- calcium metaborate (No. 1), neutral V_B (3-fold site), 28-atom cell: HSE06 calculated widest gap in the density of states around EF 3.611 eV, calculated gap between the highest occupied and lowest unoccupied levels 3.611 eV, net spin magnetic moment per cell 1 Bohr magnetons, max. atomic spin moment ms 0.732 Bohr magnetons